Calculated properties

tetragonal LaMg2Ge2 (P4/mmm, tetragonal); r2SCAN meta-GGA (remark: metallic, and in good metals electrons carry most of the heat); Pugh's ratio B/G 1.35; longitudinal sound velocity 5.14 km s⁻¹; sound velocity vT (shear mode) 3.14 km s⁻¹; average sound speed v_avg 3.47 km s⁻¹; T_Debye 366 K; minimal lattice thermal conductivity (k_min) 0.80 W m⁻¹ K⁻¹
trigonal InAlWO6 (P-31c, trigonal); r2SCAN meta-GGA; Pugh's ratio B/G 2.10; longitudinal sound velocity 6.57 km s⁻¹; sound velocity vT (shear mode) 3.54 km s⁻¹; average sound speed v_avg 3.96 km s⁻¹; T_Debye 530 K; minimal lattice thermal conductivity (k_min) 1.5 W m⁻¹ K⁻¹
monoclinic Cr(BF4)F (C2/c, monoclinic); r2SCAN+U; Pugh's ratio B/G 1.98; longitudinal sound velocity 2.82 km s⁻¹; sound velocity vT (shear mode) 1.55 km s⁻¹; average sound speed v_avg 1.73 km s⁻¹; T_Debye 215 K; minimal lattice thermal conductivity (k_min) 0.57 W m⁻¹ K⁻¹
monoclinic Ca2Pd3Sb2 (C2/m, monoclinic); r2SCAN meta-GGA (remark: metallic, and in good metals electrons carry most of the heat); Pugh's ratio B/G 3.31; longitudinal sound velocity 3.93 km s⁻¹; sound velocity vT (shear mode) 1.82 km s⁻¹; average sound speed v_avg 2.05 km s⁻¹; T_Debye 219 K; minimal lattice thermal conductivity (k_min) 0.54 W m⁻¹ K⁻¹
tetragonal Sc5Sb4S (I4/mmm, tetragonal); r2SCAN meta-GGA (remark: metallic, and in good metals electrons carry most of the heat); Pugh's ratio B/G 1.66; longitudinal sound velocity 5.06 km s⁻¹; sound velocity vT (shear mode) 2.93 km s⁻¹; average sound speed v_avg 3.25 km s⁻¹; T_Debye 335 K; minimal lattice thermal conductivity (k_min) 0.73 W m⁻¹ K⁻¹
orthorhombic SrNiP (Cmce, orthorhombic); r2SCAN meta-GGA (remark: metallic, and in good metals electrons carry most of the heat); Pugh's ratio B/G 2.02; longitudinal sound velocity 5.19 km s⁻¹; sound velocity vT (shear mode) 2.84 km s⁻¹; average sound speed v_avg 3.16 km s⁻¹; T_Debye 344 K; minimal lattice thermal conductivity (k_min) 0.81 W m⁻¹ K⁻¹
orthorhombic V12IrSi3 (Pmmm, orthorhombic); r2SCAN meta-GGA (remark: metallic, and in good metals electrons carry most of the heat); Pugh's ratio B/G 2.09; longitudinal sound velocity 7.09 km s⁻¹; sound velocity vT (shear mode) 3.83 km s⁻¹; average sound speed v_avg 4.28 km s⁻¹; T_Debye 543 K; minimal lattice thermal conductivity (k_min) 1.5 W m⁻¹ K⁻¹
tetragonal Sr8Pd5Au (I-4, tetragonal); r2SCAN meta-GGA (remark: metallic, and in good metals electrons carry most of the heat); Pugh's ratio B/G 2.45; longitudinal sound velocity 3.05 km s⁻¹; sound velocity vT (shear mode) 1.57 km s⁻¹; average sound speed v_avg 1.76 km s⁻¹; T_Debye 169 K; minimal lattice thermal conductivity (k_min) 0.36 W m⁻¹ K⁻¹
BiGaO3 (Pmc21); r2SCAN meta-GGA; Pugh's ratio B/G 1.82; longitudinal sound velocity 4.62 km s⁻¹; sound velocity vT (shear mode) 2.60 km s⁻¹; average sound speed v_avg 2.90 km s⁻¹; T_Debye 368 K; minimal lattice thermal conductivity (k_min) 1.0 W m⁻¹ K⁻¹
tetragonal Zr3Sb (I-4, tetragonal); r2SCAN meta-GGA (remark: metallic, and in good metals electrons carry most of the heat); Pugh's ratio B/G 2.11; longitudinal sound velocity 5.04 km s⁻¹; sound velocity vT (shear mode) 2.72 km s⁻¹; average sound speed v_avg 3.03 km s⁻¹; T_Debye 317 K; minimal lattice thermal conductivity (k_min) 0.72 W m⁻¹ K⁻¹
tetragonal MnPd4Pt4 (I4/mmm, tetragonal); r2SCAN meta-GGA (remark: metallic, and in good metals electrons carry most of the heat); Pugh's ratio B/G 2.99; longitudinal sound velocity 4.40 km s⁻¹; sound velocity vT (shear mode) 2.12 km s⁻¹; average sound speed v_avg 2.38 km s⁻¹; T_Debye 287 K; minimal lattice thermal conductivity (k_min) 0.79 W m⁻¹ K⁻¹
TiCu3Ga (Cmcm); r2SCAN meta-GGA (remark: metallic, and in good metals electrons carry most of the heat); Pugh's ratio B/G 2.88; longitudinal sound velocity 5.28 km s⁻¹; sound velocity vT (shear mode) 2.57 km s⁻¹; average sound speed v_avg 2.89 km s⁻¹; T_Debye 367 K; minimal lattice thermal conductivity (k_min) 1.1 W m⁻¹ K⁻¹